compound; space group; functional; me* (DOS) [m_e]; conduction band effective density of states Nc at room temperature [cm⁻³]; energy of the next conduction band above the lowest one [eV]; hole mass [m_e]; valence-band density-of-states effective mass [m_e]; effective DOS Nv (T = 300 K) [cm⁻³]
Nb₂Ba₅O₁₀; Cmc2₁, no. 36; DFT (r2SCAN); 1.2; 3.2e+19; 0.05; 26; 18; 2e+21